With r2SCAN, we obtain for Zr3Sn (Pm-3m) (remark: metallic, and in good metals electrons carry most of the heat) an electron thermal conductivity ke at 300 K (WF law) of 12 W/mK, a K/μ of 2.55, a compressional wave velocity of 4.68 km/s, a shear sound velocity of 2.37 km/s, an average sound velocity of 2.66 km/s, a Debye temperature θD of 282 K and a minimal lattice thermal conductivity (k_min) of 0.66 W/mK.
With r2SCAN, we obtain for Ba5Pt5Zn2 (C2/m) a N(EF) of 0.24 per eV per atom.